First-principles data

When NaMgAs(001) with a lithium hydride (100) overlayer is calculated with r²SCAN+rVV10 with HSE06 band edges, the valence offset (film less substrate) is -1.56 eV and the conduction offset (film less substrate) is 0.65 eV.
We ran r²SCAN+rVV10 with HSE06 band edges on RbLuSe2(11-20) with a potassium tantalate (110) overlayer and found that its valence offset (film less substrate) is -3.09 eV and its conduction offset (film less substrate) is -2.32 eV.